DFT results

crystal & symmetry & method & remark & energy of formation [eV per atom] \\
\hline
YNbO4 & Cmmm & LDA & doubtful: it includes the strain energy of another functional's geometry & -3.39 \\